First-principles data

HfZrZn4 (F-43m), Al substituting for Zn, 1 in 16; rev-vdW-DF2; density of states within about 0.4 eV of the Fermi level: 0.925 states/eV per atom
Al2NiO4 (I41/amd, tetragonal); MGGAC; density of states within about 0.4 eV of the Fermi level: 0.429 states/eV per atom; spin polarisation near the Fermi level: -100 %; largest spin moment on one atom: 1.697 μB
SnZnCa2 (P4/mmm, tetragonal); r2SCAN; density of states within about 0.4 eV of the Fermi level: 0.379 states/eV per atom
MgYZn4 (P6/mmm), Sn substituting for Mg, 1 in 6; HSE06 (remark: doubtful: it relaxed to a cell whose proportions differ from the given one's by over 8%); density of states within about 0.4 eV of the Fermi level: 0.350 states/eV per atom
WNbHf2C4 (P-1, triclinic); AM05; density of states within about 0.4 eV of the Fermi level: 0.316 states/eV per atom
CuAg2BaF8 (I-4, tetragonal), neutral Cu_i, periodic cell with 24 atoms; r2SCAN (remark: doubtful); density of states within about 0.4 eV of the Fermi level: 0.239 states/eV per atom; spin polarisation near the Fermi level: -14.37 %; net spin moment of the cell: 3.001 μB
CoTeI (Pmmn); optB88-vdW; density of states within about 0.4 eV of the Fermi level: 0.654 states/eV per atom
ZnGa8Al2 (Cmmm), Hg substituting for Al, 1 in 6; BEEF-vdW; density of states within about 0.4 eV of the Fermi level: 0.373 states/eV per atom
Y2Sc2GeBiTe2 (P2/m, monoclinic); HSE06; density of states within about 0.4 eV of the Fermi level: 0.287 states/eV per atom; shear modulus (Hill average): 40.06 GPa; Young's modulus (Hill average): 99.54 GPa; energy of mixing from Sc4GeBiTe2 and Y4GeBiTe2 in the P2/m structure: 40.21 meV/atom; Poisson's ratio (Hill average): 0.242; longitudinal speed of sound in a polycrystal: 4.368 km/s
1T-TiS2, Ge_Ti, 1 of 9 replaced; rVV10; density of states within about 0.4 eV of the Fermi level: 0.233 states/eV per atom
Pt22Al2Rh3 (P1, triclinic), closely spaced impurity pair; HSE06; density of states within about 0.4 eV of the Fermi level: 0.929 states/eV per atom
Sn3InLa12 (P4/mmm, tetragonal); MGGAC; density of states within about 0.4 eV of the Fermi level: 1.197 states/eV per atom
Ir3Ta (R-3m, rhombohedral), Zr_Ta (site 1 of 2), 1 of 12 replaced; HSE06; density of states within about 0.4 eV of the Fermi level: 0.297 states/eV per atom
Ag3Pt3Te8 (R-3m, rhombohedral); PBEsol; density of states within about 0.4 eV of the Fermi level: 0.525 states/eV per atom
CoY2LaSr (P4/mmm, tetragonal), neutral Y_Sr, periodic cell with 30 atoms; PBEsol; density of states within about 0.4 eV of the Fermi level: 1.262 states/eV per atom
ZnAg2La4Mg (C2/m, monoclinic); r²SCAN+D4; density of states within about 0.4 eV of the Fermi level: 1.012 states/eV per atom
D022 Al3Nb (I4/mmm, tetragonal), Be_Al (site 1 of 2), 6.67% Be doping; r2SCAN; density of states within about 0.4 eV of the Fermi level: 0.225 states/eV per atom
MnB (Cmcm); optB88-vdW; density of states within about 0.4 eV of the Fermi level: 0.636 states/eV per atom; spin polarisation near the Fermi level: 23.25 %; largest spin moment on one atom: 1.812 μB
SnGeIn4Te8 (C2/m); optB88-vdW; density of states within about 0.4 eV of the Fermi level: 0.292 states/eV per atom
Ti2CGe MAX phase (P63/mmc); r2SCAN; density of states within about 0.4 eV of the Fermi level: 0.403 states/eV per atom
PtPd3Bi8 (R-3), Cd substituting for Bi (next to 1 Bi and 3 Pd), 1 in 16; r2SCAN; density of states within about 0.4 eV of the Fermi level: 0.440 states/eV per atom
La4GePTe2 (P2/m, monoclinic), Se_P, 1 of 4 replaced; PBEsol; density of states within about 0.4 eV of the Fermi level: 0.366 states/eV per atom
Zr12HfMg3 (P4/mmm, tetragonal), neutral Hf_Mg (site 2 of 2), periodic cell with 32 atoms; PBEsol; density of states within about 0.4 eV of the Fermi level: 1.171 states/eV per atom
Ru7Ta6 (R-3m, rhombohedral); r2SCAN; density of states within about 0.4 eV of the Fermi level: 1.100 states/eV per atom